DFT results

GeSi5C6 (P3m1), on the lattice of SnSi5C6
functional: PBE+rVV10L
computed E_g: 1.7 eV

beta-GaAlO3 (C2/m)
functional: DFT-PBE
hole effective mass (harmonic mean over directions): 4.553 m_e

CdCr2SiO6 (P-3m1)
functional: MACE-MPA-0 (machine-learned potential)
remark: doubtful: it relaxed to a cell whose proportions differ from the given one's by over 8%
volume per atom: 14 A^3/atom

Sn2CGe (P3m1)
functional: DFT-PBEsol
theoretical density: 6.173 g/cm^3
mean nearest-neighbour (NN) spacing: 2.328 angstrom
unit cell dimension a: 3.893 angstrom
lattice constant c: 26.40 angstrom
Sn-site bond distance averaged over the first neighbor shell: 2.345 angstrom